Task: estimate the MS-B86bl result for Os2As2TeSe (P-1) (remark: doubtful).
Answer: effective mass of electrons 0.57 m_0

Q: What does DFT (PBEsol) give for VTaO5 (Pmc21, No. 26) ((001)-plane biaxial strain: +4.5%)?
A: The effective mass of electrons is 1.39 m_0.